First-principles data

CuPtPS₂ [Cmc2₁, No. 36] | DFT-r2SCAN (remark: signs depend on the cell's orientation) | piezoelectric charge constant (d15) 0.8 pC/N | piezoelectric charge constant (d24) -1.9 pC/N | piezoelectric charge constant (d31) 3.4 pC/N | piezoelectric charge constant (d32) -1.8 pC/N | piezoelectric charge constant (d33) -1.3 pC/N
Ag₂Mo₃Te₃O₁₆ [C2, No. 5] | DFT-r2SCAN (remark: has imaginary modes) | ε_∞ 4.81 | optical refractive index 2.19 | birefringence Δn 0.126 | electronic zero-frequency reflectivity R(0) 0.139 | electronic polarizability α_e 45.7 Å³ per formula unit | frequency of the highest polar LO mode 950 cm-1
ordered W₀.₅Mo₀.₅F₃ [R-3, No. 148] | r2SCAN+U and HSE06 | static relative permittivity 5
BaCaCuO₃ [C2/m, No. 12], calculated at 600 K | DFT-r2SCAN | a-axis κ_ph within one 100 nm crystallite 1.9 W/mK | κ_L ∥ b (within one 100 nm grain) 2.4 W/mK | lattice thermal conductivity along the c axis within a single 100 nm grain 1.4 W/mK
O3-type NaCrS₂ [R-3m, No. 166] | DFT-r2SCAN (remark: without LO-TO splitting) | highest Γ-point phonon frequency 342 cm-1
Ba₂(O₂)F₆ [P-1, No. 2] | r2SCAN and HSE06 | ε_∞ 3.11 | ε_ion 8.66 | optical refractive index 1.76 | birefringence Δn 0.766 | electronic zero-frequency reflectivity R(0) 0.077 | electronic polarizability α_e 17.0 Å³ per formula unit
Cs2PtC2 [P-3m1], at 300 K | DFT-r2SCAN | a-axis κ_ph within one 100 nm crystallite 0.94 W/mK | κ_L ∥ b (within one 100 nm grain) 0.94 W/mK | lattice thermal conductivity along the c axis within a single 100 nm grain 13 W/mK
BaAu₂SnSe₃S [P1, No. 1], calculated at 300 K | r2SCAN+rVV10 | lattice thermal conductivity κ_L 0.81 W/mK | lattice thermal conductivity without isotope scattering 0.81 W/mK | lattice thermal conductivity at a crystallite size of 100 nm 0.65 W/mK | thermal diffusivity of the lattice 0.57 mm²/s | constant-volume volumetric heat capacity ρc_v 1.41 MJ/(m³ K) | anharmonic linewidth/frequency (heat-capacity-weighted, %) 3.9
ZnSnSbP [Cc, No. 9] | r2SCAN+rVV10 and r2SCAN (remark: signs depend on the cell's orientation) | piezoelectric matrix element e31 (stress-charge form) 0.07 C/m2 | piezoelectric matrix element e32 (stress-charge form) -0.05 C/m2 | piezoelectric matrix element e33 (stress-charge form) -0.01 C/m2 | piezoelectric matrix element e35 (stress-charge form) -0.02 C/m2
half-Heusler TmPtSb | DFT-r2SCAN (remark: without LO-TO splitting) | highest Γ-point phonon frequency 150 cm-1
CuCo₄InSe₈ [F-43m, No. 216] | DFT-r2SCAN | average vibrational frequency of the copper atoms 115 cm-1 | average vibrational frequency of the cobalt atoms 240 cm-1 | average vibrational frequency of the indium atoms 138 cm-1 | average vibrational frequency of the selenium atoms 178 cm-1
Ba2TmRuO6 [Fm-3m] | DFT-r2SCAN (remark: without LO-TO splitting) | highest Γ-point phonon frequency 774 cm-1
Y₃SbO₃ [C2/m, No. 12] | HSE06 + spin-orbit coupling | thermoelectric power of the undoped crystal at 600 K 737 μV/K | thermoelectric power of the undoped crystal at 900 K 522 μV/K
olivine-type NaGdGeO₄ | DFT-r2SCAN | percent change in lattice parameter a per 1% change in volume 0.30 | per cent change in b-axis length for a unit-cell volume change of 1 per cent 0.36 | Δc/c_0 in percent at a ΔV/V_0 of 1% 0.34
YbAuIn [P-62m, No. 189] | DFT-r2SCAN | 298 K rms displacement ⟨u_c²⟩^(1/2) of ytterbium atoms 0.098 angstrom | 298 K rms displacement ⟨u_⊥c²⟩^(1/2) of ytterbium atoms 0.100 angstrom | 298 K rms displacement ⟨u_c²⟩^(1/2) of gold atoms 0.105 angstrom | 298 K rms displacement ⟨u_⊥c²⟩^(1/2) of gold atoms 0.099 angstrom | 298 K rms displacement ⟨u_c²⟩^(1/2) of indium atoms 0.109 angstrom | 298 K rms displacement ⟨u_⊥c²⟩^(1/2) of indium atoms 0.095 angstrom
ordered SrSe₀.₈S₀.₂ [I4/mmm, No. 139] | r2SCAN+rVV10 | energy above the ground-state hull 7 meV/atom | cohesion energy 4.76 eV atom⁻¹ | density ρ 4.38 g/cm³